{"compound": "C-doped m-ZrO₂ (P21/c), 6.25 cat% C", "system": "relaxed lattice parameters and positions (zero stress), one Zr₃₀C₂O₆₄ SQS, no configurational averaging", "method": "DFT-HSE06", "remark": "not checked against measurements", "theoretical VBM–CBM gap (counting any defect levels) [eV]": 5.46}
{"compound": "amorphous InGaZnO4 of low density (4.75 g/cm³)", "system": "H atom (neighbours Ga at 1.62 Å (which has 3 O), In at 2.19 Å (3 O); nearest O at 2.70 and 2.83 Å) at an O vacancy holding one H (charge 0; as H on metal; the missing O was bonded to 1 In, 1 Ga and 1 Zn; nearest metals In at 1.8 Å, Zn at 2.0 Å, Ga at 2.3 Å, In at 3.7 Å and Zn at 4.1 Å)", "method": "HSE06 on r2SCAN geometries", "remark": "not checked against measurements; a learned potential made the glass; this form is never the stable one in HSE06", "one-third of the trace of the ¹H hyperfine tensor [MHz]": 103, "principal value of A(¹H) with the smallest magnitude [MHz]": 92.0, "¹H hyperfine interaction along the principal axis of second-strongest coupling [MHz]": 93.0, "¹H hyperfine interaction along the principal axis of strongest coupling [MHz]": 124}
{"compound": "α-gallium nitride", "system": "gold dopant on a gallium site, total magnetic moment 1 μB for q = -1 and 0 μB for q = -2", "method": "HISS", "remark": "such values missed their lab check", "E_em^vert (e⁻ capture, initial q = -1) [eV]": 0.87, "vertical photoionization energy for electron emission from charge state -2 [eV]": 2.07, "classical (Franck-Condon) emission energy for radiative hole capture at charge -2 [eV]": 1.98, "vertical optical transition energy for hole ionization at q = -1 [eV]": 3.19}
{"compound": "hexagonal boron nitride", "system": "potassium interstitial defect", "method": "r2SCAN+rVV10", "net atomic charge of K from Bader analysis, defect charge state +1 [e]": 0.79}
{"compound": "MoHO₂Br* → MoO₂Br* + H* on Mo(110)", "method": "r2SCAN+rVV10//rev-vdW-DF2", "remark": "the same calculation in rev-vdW-DF2 missed its lab check", "energy barrier for the surface reaction from the adsorbed initial state [eV]": 0.43}
{"compound": "gaseous As(OMe)", "system": "name: methoxoarsenic", "method": "ωB97M-V//ωB97X-D3(BJ)", "remark": "the singlet is spin-contaminated, so the true gap is probably about twice this", "ΔE(triplet → singlet) excluding zero-point energy [eV]": 0.27}
{"compound": "Ta at the Σ5 (001) twist grain boundary in fcc Rh", "system": "one solute atom per 0.72 nm²", "method": "DFT-r2SCAN", "remark": "not checked against measurements", "E_seg^FS (substitutional site in bulk Rh → most stable site on either fracture surface, negative = bound) [eV]": -0.42}
{"compound": "the gas-phase silylation Rh(CH2CHCH2)(CO)2 + SiH4 → Rh(SiH3)(CO)2 + CH3CHCH2", "method": "transition-state theory with Eckart tunneling on r2SCAN-D4//ωB97X-D3(BJ)", "remark": "not checked against measurements", "log10 of the high-pressure-limit rate constant (cm³ molecule⁻¹ s⁻¹) at 100 °C": -18.8, "log10 of the high-pressure-limit rate constant (cm³ molecule⁻¹ s⁻¹) at 200 °C": -17.6, "log10 of the high-pressure-limit rate constant (cm³ molecule⁻¹ s⁻¹) at 300 °C": -16.8, "log10 of the high-pressure-limit rate constant (cm³ molecule⁻¹ s⁻¹) at 400 °C": -16.2}
{"compound": "gas-phase reaction InI3 + HF → InFI2 + HI", "method": "transition-state theory on PBE0-D3(BJ)//ωB97M-V", "remark": "not checked against measurements; the saddle lies below the separated products; the barrier from the reactants' complex may be much higher", "log10 of the effective first-order rate constant in s⁻¹ for 100 Pa of coreactant at 200 °C": -2.3, "log10 of the effective first-order rate constant in s⁻¹ for 100 Pa of coreactant at 300 °C": -1.0, "log10 of the effective first-order rate constant in s⁻¹ for 100 Pa of coreactant at 400 °C": -0.4}
{"compound": "perovskite-type SrTiO₃/CaHfO₃ superlattice with (111) interfaces", "system": "3 and 1 cation planes in turn, stress-free, space group R3, pseudocubic axes a ≤ b ≤ c, single domain at 0 K and fixed strain", "method": "DFT (LDA)", "remark": "the same calculation in r2SCAN+rVV10 missed its lab check; the cell is polar, so this may be a frozen ferroelectric's response; omits the quantum motion that keeps real SrTiO3 non-polar", "lowest principal static dielectric constant": 61.8, "intermediate principal static dielectric constant": 62.3, "largest principal static dielectric constant": 62.7}
{"compound": "CO₂* → CO* + O* on Pt(111)", "method": "RPBE//rev-vdW-DF2", "transition-state level on the energy profile, with the gas-phase reactant as zero [eV]": 1.77}
{"compound": "surface scission of the Al–N(CH₃)₂ bond, Al(N(CH₃)₂)* → Al* + N(CH₃)₂*, on RhAl(110) with mixed Al/Rh termination", "method": "harmonic transition-state theory on optB88-vdW//rev-vdW-DF2", "remark": "the same calculation in rev-vdW-DF2 missed its lab check on barriers", "log₁₀ of the forward rate constant k_f (s⁻¹) at 200 °C": -0.7, "log₁₀ of the forward rate constant k_f (s⁻¹) at 300 °C": 1.4, "log₁₀ of the forward rate constant k_f (s⁻¹) at 400 °C": 2.9, "300 °C reverse rate constant per site at unit coverages, log10(k/s⁻¹)": 10.0}
{"compound": "surface reaction AlClI₂_ads → AlI₂_ads + Cl_ads on CoAl(110), Al/Co termination", "method": "rev-vdW-DF2", "remark": "this method puts whole depositions too far uphill; an adsorbate has partly split; a bond is so stretched that an adsorbate may be little more than its pieces", "energy of reaction with all species adsorbed separately [eV]": 0.19}
{"compound": "gas-phase dissociative ionization e⁻ + MoCl2(NMe2) → MoCl2 + NMe2⁺ + 2 e⁻", "method": "B2GP-PLYP-D3(BJ)//ωB97X-D3(BJ)", "remark": "not checked against measurements; a ground state's spin is unsure; the ion is taken intact, though it has a lower isomer", "thermochemical threshold E_th(0 K) [eV]": 12.36}
{"compound": "amorphous Al2O3 on SnO(001)", "system": "Al atom (bonded to 6 O at 1.83 to 1.99 Å; 2.6 Å into the amorphous Al2O3 from the interface) in a stack", "method": "HSE06 ΔSCF on HSE06+D3(BJ) geometries", "remark": "atoms' shifts narrowly missed their lab check; one small model of the interface; the frozen core made Al's shifts 12% off in test molecules", "core-level shift (CLS) of Al 2p from its mean binding energy at interior sites of the amorphous Al₂O₃ [eV]": -0.47}
{"compound": "monoclinic (P21/c) HfO2 with Sr on 3.12% of the cation sites and compensating vacancies on 1.56% of the O sites", "system": "clamped to the polar phase's (001) plane at -2% biaxial strain, in its own lowest orientation, one quasi-random Hf31SrO63 cell", "method": "DFT (LDA)", "remark": "not checked against measurements", "energy referenced to the polar Pca21 film [meV per formula unit]": -24.1}
{"compound": "Ti(OH)₃-NHTi(OH)₃ + HF₂⁻ reaction in water (Ti–N cleavage, cluster model of an oxidized Ti nitride surface)", "system": "1 M etchant, 3 more waters treated explicitly, bond from the metal to the incoming group forms first", "method": "ωB97M-V/SMD//B3LYP-D4", "remark": "this method missed its lab check; includes the metal's uptake of water; the metal may hold too few waters; forms with a further bridge, which can be much lower, were left out", "free energy of the product complex with respect to the isolated reactants at 25 °C [kJ/mol]": -113.1}
{"compound": "Ga-Zn-O in the amorphous phase (Ga:Zn at. ratio 1:5)", "system": "Zn atom (bonded to 4 O at 1.92 to 2.02 Å), quenched sample no. 2, free of defects", "method": "r2SCAN with semicore states", "remark": "such values missed their lab check; a learned potential made the glass", "⁶⁷Zn quadrupole coupling constant (C_Q) [MHz]": 15.1}
{"compound": "Ru adatom on the Si-terminated (210) surface of CsCl-type RuSi", "system": "most stable bulk-truncated termination", "method": "DFT-PBEsol", "remark": "the same calculation in r2SCAN missed its lab check on pure metals' adatoms; a lower path may exist; uses lower magnetic states in which it wasn't relaxed; this ideal face wouldn't be stable in equilibrium", "migration barrier perpendicular to [001] [eV]": 3.46, "diffusion activation energy normal to [001], including the defect formation energy, for the stoichiometric crystal at 300 °C [eV]": 4.51}
{"compound": "pseudomorphic Al0.5Ga0.5N on GaN(0001)", "system": "mean line of the regular Al atoms inside the Al0.5Ga0.5N in a stack", "method": "PBEsol ΔSCF on HSE06 geometries", "remark": "one small model of the interface; the alloy is an ordered stand-in", "Al 2p BE referenced to the GaN VBM (calibrated to a single experimental peak) [eV]": 72.52}
{"compound": "amorphous In-Ga-Zn oxide (In:Ga:Zn = 2:2:1)", "system": "O atom (bonded to 2 In, 1 Ga and 1 Zn at 1.84 to 2.44 Å), defect-free, quenched sample 8", "method": "DFT-r2SCAN", "remark": "such values missed their lab check; a learned potential made the glass; the sign means little, as η is near 1", "¹⁷O quadrupolar coupling constant C_Q [MHz]": -3.13, "quadrupolar asymmetry": 0.97}
{"compound": "face-centered cubic iridium", "system": "diffusion of iridium-site magnesium via iridium vacancies, path: the lowest for long-range travel", "method": "DFT-r2SCAN", "remark": "the same calculation in PBEsol missed its lab check", "migration volume (positive if pressure raises the barrier) [Å³]": 3.4, "dE_m/dε for in-plane biaxial strain, (111) plane (ε > 0 in tension, min. over orientations) [meV/%]": -160, "rate of change of the diffusion barrier with equibiaxial tensile strain in the (111) plane, highest value over orientations [meV/%]": -81, "lowest (signed) strain coefficient of the migration energy among orientations, under uniaxial tension along [100] [meV/%]": -194, "maximum strain derivative of the migration barrier over orientations, uniaxial stress along [100] (tensile strain positive) [meV/%]": 63}
{"compound": "tungsten disilicide", "space_group": "#139", "system": "C11b-type structure, under isotropic tensile stress", "method": "DFT-r2SCAN", "length of the most stretched Si–Si bond at 0% mean linear strain [Å]": 2.628, "length of the most stretched Si–Si bond at 0.8% mean linear strain [Å]": 2.653, "length of the most stretched Si–Si bond at 2% mean linear strain [Å]": 2.690, "length of the most stretched Si–Si bond at 4% mean linear strain [Å]": 2.755, "length of the most stretched Si–Si bond at 6% mean linear strain [Å]": 2.821, "length of the most stretched Si–Si bond at 8% mean linear strain [Å]": 2.889}
{"compound": "aqueous-phase oxidation of GeH(SiH₃)₂-SiH₃ (a cluster representing SiGe) at the Ge-Si bond by the HO₂⁻ ion", "system": "microsolvated by 3 additional H2O, c(etchant) = 1 mol/L, oxidation in multiple steps", "method": "PBE0-D3(BJ)/SMD//B3LYP-D4", "remark": "this method missed its lab check; no saddle was found, so a constrained structure stands in for it", "G_rel(TS2) at 25 °C (Ge–Si bond rupture, isolated reactants = 0) [kJ/mol]": 25.3}
{"compound": "two-atom system of uncharged Ga and Au in free space", "system": "lowest electronic state found, relative to the separated-atom limit", "method": "scalar-relativistic LDA", "remark": "not checked against measurements", "interaction energy at a separation of 1.4 Å [eV]": 27.41, "interaction energy at a separation of 1.5 Å [eV]": 15.57, "interaction energy at a separation of 1.6 Å [eV]": 7.988, "interaction energy at a separation of 1.8 Å [eV]": 0.069, "interaction energy at a separation of 2 Å [eV]": -2.999, "interaction energy at a separation of 2.2 Å [eV]": -3.999}
{"compound": "reduced-density amorphous SiO₂", "system": "one Kr atom, bottleneck of one cell, ring = 8 Si + 8 O, d(bottleneck center–nearest atom) = 2.72 Å in the unperturbed host, guest–host d_min = 2.95 Å for Kr···O", "method": "transition-state theory on r2SCAN+rVV10", "remark": "not checked against measurements; the glass is a bond-switching model; uncertain by an order of magnitude or more; a real film may be far more permeable", "log10 permeability coefficient (mol m⁻¹ s⁻¹ Pa⁻¹) for that cell at 200 °C, dilute gas": -15.6, "log10 permeability coefficient (mol m⁻¹ s⁻¹ Pa⁻¹) for that cell at 400 °C, dilute gas": -15.1, "log10 permeability coefficient (mol m⁻¹ s⁻¹ Pa⁻¹) for that cell at 900 °C, dilute gas": -14.6}
{"compound": "amorphous Si₃N₄, surface groups: 4.3 NH₂/nm² + 4.3 NH/nm²", "system": "reaction [C2H2N3]* + MoCl5 → Cl* + [C2H2N3]MoCl4 at a full inhibitor layer of 1,2,4-triazole (bound by triazole + NH2* → C2H2N3* + NH3; 3.4 per nm²), less one molecule per cell,, 1.16 nm² of surface per supercell", "method": "r2SCAN+rVV10", "remark": "one patch of a glass that a learned potential made; the slab has a lower form", "reacting Mo···N separation at the transition state [Å]": 3.10, "reacting Cl···Si separation at the transition state [Å]": 2.21, "reacting Mo···Cl separation at the transition state [Å]": 2.56, "reacting N···Si separation at the transition state [Å]": 2.60}
{"compound": "gas-phase dissociative ionization e⁻ + MoCl(NCMe)2 → MoCl(NCMe) + MeCN⁺ + 2 e⁻", "system": "NCMe: acetonitrile", "method": "B2GP-PLYP-D3(BJ)//ωB97X-D3(BJ)", "remark": "not checked against measurements; a ground state's spin is unsure", "thermochemical threshold E_th(0 K) [eV]": 12.42}
{"compound": "amorphous organosilicate dielectric (SiCOH) averaging 0.33 methyl groups per silicon atom (simulated as Si₃₀C₁₀O₅₅H₃₀)", "system": "one CO2 molecule, at rest in the lowest-energy site of one cell, centered 3 Å from the nearest atom of the pristine glass, shortest contact O–H 2.72 Å", "method": "r2SCAN+rVV10", "remark": "the glass is a bond-switching model", "guest harm. vib. freq. (7th highest, glass fixed) [cm⁻¹]": 70, "guest harm. vib. freq. (8th highest, glass fixed) [cm⁻¹]": 50, "guest harm. vib. freq. (9th highest, glass fixed) [cm⁻¹]": 30}
{"compound": "free-standing HfO₂ slab (parent phase: tetragonal P42/nmc, orientation: (001), cation layers: 6)", "system": "2 O replaced with 2 NH per face per 25 Å² surface unit cell, indices based on a 3.6 × 3.6 × 5.2 Å unit cell", "method": "r2SCAN+rVV10", "remark": "not checked against measurements; it may have no barrier to the lower form; only metastable", "mean bond length in cation plane 1 from each surface, averaged over both sides [Å]": 2.094, "mean bond length in cation plane 2 from each surface, averaged over both sides [Å]": 2.125, "mean bond length in cation plane 3 from each surface, averaged over both sides [Å]": 2.133}
{"compound": "GeH₄ on 1 ML fcc-site H preadsorbed on Ru(0001)", "system": "intact molecule, surface coverage 0.99 nm^-2", "method": "vdW-DF2", "remark": "not checked against measurements", "E_ad (negative values indicate attraction to the surface) [eV]": -0.20}
{"compound": "4H-silicon carbide", "system": "carbon interstitial, 4H polytype, charge +1, spin 1/2, about C1 symmetry, nucleus: C with 1 C at 1.31 Å and 2 Si at 1.83 to 1.84 Å, part of the defect, 1.31 Å from the atom with the most spin", "method": "r2SCAN on HSE06 geometries", "site spin magnetisation (Voronoi-cell integration) [electrons]": 0.230}